Simulation summary

According to DFT (r2SCAN), AuLi3 [Fm-3m] (-1.5% [001] uniaxial strain) has a uniaxial stress (+ tensile, − compressive) of -0.153 GPa.